DFT results

Task: estimate the HSE result for Cs2PbSeSO8 [R3m] (remark: doubtful: it includes the strain energy of another functional's geometry).
Answer: Cs2PbSe2O8–Cs2PbS2O8 mixing energy (R-3m endmembers as reference) 3.205 meV atom⁻¹